First-principles data

Within r²SCAN+rVV10, a Nb3Pt (100)/Mg2NF (101) stack (remark: this method failed a lab check: work of separation) is found to have a work of separation of 1.86 J/m². Within r²SCAN+rVV10, CoAl (110) on TaN-ended TaN (0001) (ε-TaN structure) is found to have a work of separation of 2.68 J/m², a work of adhesion (at most twice the metal's surface energy) of 2.68 J/m², a contact angle of 90 degrees and a spacing of 1.81 Å. a rhombohedral LaAlO3 (11-20)/AlSb (110) stack was studied in r²SCAN+rVV10, where its work of separation equals 1.17 J/m², its shortest distance across equals 1.79 Å and its interface dipole equals -1.28 eV. V (110) on ThO2 (110) (fluorite structure) was studied in r²SCAN+rVV10 (remark: this method failed a lab check: a work of adhesion's change between two substrates), where its work of separation equals 1.82 J/m², its work of adhesion (at most twice the metal's surface energy) equals 1.82 J/m² and its contact angle equals 112 degrees. Within r²SCAN+rVV10, F-43m AlSb(110) on F-43m CdSe(110) is found to have a work of separation of 1.29 J/m², a shortest distance across of 2.44 Å and an interface dipole of 0.00 eV. AgMg (110) on Mo-ended Mo3Si (110) (A15 structure) was studied in r²SCAN+rVV10, where its work of separation equals 2.93 J/m², its work of adhesion (at most twice the metal's surface energy) equals 2.18 J/m², its contact angle equals 0 degrees and its spacing equals 1.83 Å. Within r²SCAN+rVV10, a PtS2 (0001)/SrSb2O6 (11-20) stack is found to have a work of separation of 0.35 J/m², a shortest distance across of 2.84 Å and an interface dipole of -0.19 eV. Pbcm PbO(100) on P42/mmc PtS(112) was studied in r²SCAN+rVV10, where its work of separation equals 0.56 J/m², its shortest distance across equals 2.70 Å and its interface dipole equals -1.55 eV. a Cu2CdGeSe4 (103)/HfSiO4 (101) stack was studied in r²SCAN+rVV10, where its work of separation equals 1.11 J/m², its shortest distance across equals 2.00 Å and its interface dipole equals 1.10 eV. a ThOTe (001)/hexagonal CdS (10-10) stack was studied in r²SCAN+rVV10, where its work of separation equals 0.31 J/m², its shortest distance across equals 3.51 Å and its interface dipole equals -0.16 eV. Within r²SCAN+rVV10, a CdGeAs2 (110)/BiInO3 (100) stack is found to have a work of separation of 1.13 J/m², a shortest distance across of 1.79 Å and an interface dipole of 0.04 eV. Within r²SCAN+rVV10, a WSi2 (110)/trigonal Pr2O3 (0001) stack (remark: this method failed a lab check: work of separation) is found to have a work of separation of 1.26 J/m². an Al (110)/Ti3B4 (001) stack was studied in r²SCAN+rVV10, where its work of separation equals 2.94 J/m², its shortest distance across equals 2.30 Å and its contact potential equals 0.31 eV. La(111) on LiF(001) (rock salt structure) was studied in r²SCAN+rVV10 (remark: this method failed a lab check: a work of adhesion's change between two substrates), where its work of separation equals 0.27 J/m², its work of adhesion (at most twice the metal's surface energy) equals 0.27 J/m² and its contact angle equals 133 degrees. Within r²SCAN+rVV10, Ni(001) on LaOCl(001) (matlockite structure) (remark: this method failed a lab check: a work of adhesion's change between two substrates) is found to have a work of separation of 0.79 J/m², a work of adhesion (at most twice the metal's surface energy) of 0.79 J/m² and a contact angle of 137 degrees. Within r²SCAN+rVV10, Zn (0001) on SrMoO4 (112) (scheelite structure) (remark: this method failed a lab check: a work of adhesion's change between two substrates) is found to have a work of separation of 0.44 J/m², a work of adhesion (at most twice the metal's surface energy) of 0.44 J/m² and a contact angle of 104 degrees.